Computed values

According to r²SCAN, ScAg4In [F-43m] has a 3d orbital population per Sc atom (occupied states) of 1.7, an EF-referenced center of mass of the occupied Sc 3d partial DOS of -1.84 eV, a 4d orbital population per Ag atom (occupied states) of 9.8, an EF-referenced center of mass of the occupied Ag 4d partial DOS of -4.99 eV, a 5s orbital population per In atom (occupied states) of 1.4 and an EF-referenced center of mass of the occupied In 5s partial DOS of -5.63 eV. According to r²SCAN, BaAl₂Ge₂ [#139] has a 4p orbital population per Ge atom (occupied states) of 3.0 and an EF-referenced center of mass of the occupied Ge 4p partial DOS of -2.94 eV.